Computed values

FePt2Ni (space group P4/mmm, no. 123), +1.5% (001) biaxial strain / rMS-RPBEl / net moment 1.27 μB per atom
Fe3CoMnNi (space group P4mm, no. 99), -0.8% (001) biaxial strain / rMS-RPBEl / net moment 1.92 μB per atom
WTi2Se6 (space group P-31m) / TM / net moment 0.20 μB per atom
Fe9Al2Pt (space group P-3m1, no. 164) / r2SCAN / net moment 2.03 μB per atom